DFT results

1. In₄PdRh₃ (Im3̄m): r2SCAN+rVV10 calculated density 11.01 g/cm^3, ΔE vs. competing phases 18 meV per atom, cohesive energy 4.59 eV atom⁻¹, total DOS at the Fermi energy 0.63 per eV per atom
2. AlCrB₂O₆ (R3̄), (101̄4) slab: r2SCAN+U ionization potential 7.12 eV
3. orthorhombic MgGeN₂, temperature: 300: r2SCAN phonon thermal conductivity κph in the direction where it is highest, from the Boltzmann equation with r2SCAN at 300 K 67.63 W/mK, isotopically pure average lattice thermal conductivity at 300 K (r2SCAN, BTE) 72.30 W/mK, τ_4ph⁻¹/τ_tot⁻¹ for heat-carrying modes (r2SCAN-BTE, T = 300 K) 1.8 %, thermal-conductivity-weighted median phonon mean free path at 300 K from r2SCAN BTE calculations 281.9 nm, BTE-calculated LTC along the a axis at 300 K using r2SCAN 62.66 W/mK, b-axis κl at T = 300 K obtained by solving the BTE with the r²SCAN functional 66.20 W/mK
4. Hf₇C₅Cl₄ (P3m1): r2SCAN intermediate principal plasma energy normalized to the largest 1, solar absorptivity of a planar surface 59 %, T_vis (daylight, 200 nm thick film) 0.00 %, −ε1/ε2 at 555 nm 0.00, R at 555 nm 31 %, polarization contrast in reflectance at 555 nm 1 points
5. Al2WN4 (R-3): r2SCAN, at 300 K with vibrations mean atomic volume at T = 300 K (r²SCAN, lattice vibrations included) 13.09 A^3/atom
6. Bi₂Po₅ (R3̄m), (0001) slab: r2SCAN+D4 work function 4.43 eV
7. TcTa (Pm3̄m), (210) slab: r2SCAN E_surf 3.50 J m⁻²
8. delafossite CoCuO₂ (R3̄m), nonmagnetic calculation: r2SCAN+U calculated density 6.51 g/cm^3
9. Al₃ZnLa (I4mm), spin-orbit: if heavy: r2SCAN r2SCAN electron-phonon resistivity at 300 K in the lowest-resistivity direction, including any SOC correction 23.68 micro-ohm cm, ρ_max/ρ_min over directions (r2SCAN, SOC-corrected where applicable) 1.30, phonon contribution to the resistivity at 77 K from Ziman's formula with the r2SCAN functional and any spin-orbit coupling (SOC) correction 3.82 micro-ohm cm, temperature coefficient of the phonon-limited resistivity at 300 K (r2SCAN, with any spin-orbit correction) 0.372 % per K, electron Drude lifetime τD at T = 300 K from r2SCAN, with spin–orbit correction if any 17.3 fs, plasma frequency (r2SCAN, with any SOC correction) 3.32 eV
10. Pd₃P₄S₂ (P2₁/c): r2SCAN+rVV10 B0 82 GPa
11. LuMnO3 (Pnma): r2SCAN+U with independent particles and r2SCAN+U's gap variation of the optical absorption onset with polarisation 0.33 eV, ion-clamped dielectric constant within the independent-particle approximation (IPA) 6.18, α(589 nm) 19.81 per μm, maximum theoretical power conversion efficiency (PCE) of a solar absorber layer 50 nm thick 4.7 %
12. BiSr₄AsO (I4mm): r2SCAN+rVV10 volume per atom 29.5 A^3/atom
13. CoDyO₃ (R3̄c): r2SCAN B0 226 GPa
14. Ba3HfSn2S9 (P63/mmc): r2SCAN volume per atom 25.7 A^3/atom
15. NiMg₄Ge (P4/nbm): PBEsol shear modulus μ 34 GPa, elastic modulus 87 GPa
16. AlNaK₂H₂F₄ (I4/mmm): r2SCAN+rVV10 shear modulus μ 32 GPa, elastic modulus 78 GPa
17. Nb₂Ti (P3̄m1): linear response in PBEsol λ 1.25
18. Tl4CdNb2O8 (C2/m): HSE06 volume per atom 22.1 A^3/atom
19. CsHgScTeSe2 (Cmcm): HSEsol magnetic moment 0.00 μB/atom
20. RhZr₂ (I4/mmm): PBEsol calculated density 8.45 g/cm^3, ΔE vs. competing phases -10 meV per atom, total DOS at the Fermi energy 0.79 per eV per atom
21. Pd2HfS6 (R-3m), start: HSE06, carriers: electrons: G0W0 from HSE06, with spin-orbit coupling where it matters, averaged at 300 K, over all directions average electron effective mass me* from G0W0 0.57 mₑ
22. Y₂Sr₉O₁₂ (Cmmm): the Bethe-Salpeter equation (on r2SCAN's bands) S1 exciton binding energy (BSE) 0.464 eV, singlet–triplet exchange splitting of the lowest exciton 33.4 meV, energy of the first non-dark singlet exciton relative to the lowest singlet 0.000 meV
23. Ga₈ON₇ (P3m1): r2SCAN, from the optical spectrum ħω_p (Drude) 2.56 eV
24. Nb₄TaBa₂O₉ (P4/mmm): r2SCAN, from the Fermi surface mean plasma energy ħω_p 3.06 eV
25. NbTe₃Br (C2/c), temperature: 600, bands: hse06, carriers: electrons, doping: 19: AMSET without the carriers' screening of phonons (r2SCAN's bands fitted to HSE06's, with spin-orbit coupling) relative contribution of polar optical phonons to electron scattering in the pure crystal at 600 K 85 %, Fröhlich scattering rate for electrons in the pristine material at 600 K 91.2 per ps, S (AMSET, ne = 10¹⁹ cm⁻³, T = 600 K) -453 μV K⁻¹
26. CuAu-I In₀.₅Al₀.₅As: PBEsol-1/2 Eg^dir − Eg (PBEsol-1/2) 0.00 eV
27. NbBi₃O₇ (P1̄): r2SCANh volume per atom 14.8 A^3/atom
28. BiSnCs (C222₁): r2SCANh calculated direct gap Eg^dir 1.84 eV, calculated density 5.83 g/cm^3, ΔE vs. competing phases -8 meV per atom
29. HfBi₂O₄S (P4/mmm): HSE06 calculated direct gap Eg^dir 2.17 eV
30. Li2PdAg2 (I4/mmm): r2SCAN intrinsic resistivity at 300 K 4.9 micro-ohm cm
31. Zn2AsN3 (Imm2), temperature: 300: r2SCAN phonon thermal conductivity κph in the direction where it is highest, from the Boltzmann equation with r2SCAN at 300 K 45.84 W/mK, isotopically pure average lattice thermal conductivity at 300 K (r2SCAN, BTE) 44.10 W/mK, τ_4ph⁻¹/τ_tot⁻¹ for heat-carrying modes (r2SCAN-BTE, T = 300 K) 4.5 %, thermal-conductivity-weighted median phonon mean free path at 300 K from r2SCAN BTE calculations 227.1 nm, BTE-calculated LTC along the a axis at 300 K using r2SCAN 45.84 W/mK, b-axis κl at T = 300 K obtained by solving the BTE with the r²SCAN functional 41.24 W/mK
32. NdAsSe (Pnma): r2SCAN+rVV10 static dielectric constant 20.5